We ran r2SCAN+rVV10 on SOCl2 adsorbed on Si(100)-(2×1), with one Cl on each dimer atom (coverage 0.85 per nm², intact) (remark: at best metastable, as a reacted form is lower in r2SCAN+rVV10) and found that its net Bader charge on the adsorbate is -0.01 e and its vacuum level shift on adsorption is 0.40 eV.

We ran rev-vdW-DF2 on CH2C on I-precovered Ir(111) (3.9 I/nm²) (1.03 nm² cell) and found that its net Bader charge on the adsorbate is -0.36 e, its work function change on adsorption is -0.03 eV and its highest harmonic wavenumber of the adsorbate is 3082 cm-1.

When CH2 adsorbed on the (110) facet of Al3Ti with Al as the terminating layer is calculated with rev-vdW-DF2, the net Bader charge on the adsorbate is -1.49 e, the work function change on adsorption (one adsorbate per 1.4 nm²) is -0.09 eV and the highest harmonic wavenumber of the adsorbate is 2978 cm-1.

We ran r2SCAN+rVV10 on CoCp(CO)2 adsorbed on α-cristobalite SiO2(101) with 4.9 single silanols per nm² (coverage 0.61 per nm², intact) and found that its net Bader charge on the adsorbate is 0.07 e and its vacuum level shift on adsorption is -0.54 eV.

We ran rev-vdW-DF2 on SiHCl2 adsorbed on the Ni/Si termination of NiSi(111) and found that its net Bader charge on the adsorbate is -0.16 e, its work function change on adsorption (one adsorbate per 1.16 nm²) is 0.25 eV and its highest harmonic wavenumber of the adsorbate is 2153 cm-1.

When CCO_ads on molybdenum (110) is calculated with rev-vdW-DF2, the net Bader charge on the adsorbate is -1.46 e, the work function change on adsorption (one adsorbate per 1.12 nm²) is 0.28 eV and the highest harmonic wavenumber of the adsorbate is 1521 cm-1.

When adsorbed SiF4 on a hydroxylated wurtzite ZnO(10-10) slab with 3.0 terminal OH, 3.0 bridging OH and 3.0 H2O per square nanometre (coverage 0.75 per nm², intact) is calculated with r2SCAN+rVV10, the net Bader charge on the adsorbate is -0.06 e and the vacuum level shift on adsorption is 0.72 eV.

When CH3C(O)O_ads on copper (111) is calculated with rev-vdW-DF2, the net Bader charge on the adsorbate is -0.62 e, the work function change on adsorption (one adsorbate per 0.9 nm²) is -0.43 eV and the highest harmonic wavenumber of the adsorbate is 3070 cm-1.

We ran r2SCAN+rVV10 on GaMe3 adsorbed on bare bixbyite In2O3(111) (coverage 0.56 per nm², intact) (remark: at best metastable, as a reacted form is lower in r2SCAN+rVV10) and found that its net Bader charge on the adsorbate is -0.02 e and its vacuum level shift on adsorption is -0.02 eV.

We ran rev-vdW-DF2 on RuO4 adsorbed on Al-terminated RuAl(100) precovered with 22.3 Ru per nm² (1.07 nm² cell) (remark: the program warned about an electronic state; it may split as it lands; the layer is metastable) and found that its net Bader charge on the adsorbate is -1.86 e, its work function change on adsorption is 0.47 eV and its highest harmonic wavenumber of the adsorbate is 667 cm-1.

When SiI3 adsorbed on the (111) facet of CoSi2 with Si as the terminating layer is calculated with rev-vdW-DF2 (remark: some starts fell apart, so it may be short-lived), the net Bader charge on the adsorbate is -0.08 e, the work function change on adsorption (one adsorbate per 1.12 nm²) is -0.19 eV and the highest harmonic wavenumber of the adsorbate is 344 cm-1.

We ran rev-vdW-DF2 on cyclo[CH(SiI2)CHCHCHCH] adsorbate on the Ru/Si-terminated (110) facet of RuSi (CsCl type) and found that its net Bader charge on the adsorbate is -0.23 e, its work function change on adsorption (one adsorbate per 0.97 nm²) is -0.46 eV and its highest harmonic wavenumber of the adsorbate is 3109 cm-1.

When EtOH adsorbed on 4H-SiC(0001), with one OH on each top Si atom (coverage 1.02 per nm², intact) is calculated with r2SCAN+rVV10 (remark: an idealized termination), the net Bader charge on the adsorbate is 0.03 e and the vacuum level shift on adsorption is -0.15 eV.

We ran rev-vdW-DF2 on CHOH adsorbed on Rh(111) precovered with 9.9 CO per nm² (1.01 nm² cell) and found that its net Bader charge on the adsorbate is -0.03 e, its work function change on adsorption is -0.49 eV and its highest harmonic wavenumber of the adsorbate is 3444 cm-1.

We ran rev-vdW-DF2 on Al(CH3CH(CH2)CH3)Cp adsorbed on Al/Ir-terminated IrAl(110) and found that its net Bader charge on the adsorbate is 0.32 e, its work function change on adsorption (one adsorbate per 1.79 nm²) is -0.53 eV and its highest harmonic wavenumber of the adsorbate is 3073 cm-1.

We ran r2SCAN+rVV10 on C2H2 adsorbed on bare Co(0001) (coverage 1.19 per nm², intact) (remark: some Bader basins are ill defined) and found that its net Bader charge on the adsorbate is -0.83 e.